Simulation summary

r2SCAN+rVV10 gives Ti at the coincidence interface of Cu(111) with two sheets of 2H-MoS2 (solute at its lowest-energy site, one per 1.04 nm², with MoS$_2$ strained -0.2% and -0.2% to fit a 19:12 surface-cell match at 6.6° rotation) (remark: an idealized interface, with no sites tried inside the MoS2) a shortest Ti-S distance from the solute of 2.43 Å, a shortest Ti-Cu distance from the solute of 2.62 Å, a shortest Ti-Mo distance from the solute of 3.17 Å, a Bader charge of the Ti solute of 1.41 e, a Hirshfeld magnetic moment of the Ti solute of 0.00 μB and a Voronoi volume of the Ti solute of 13.1 Å³.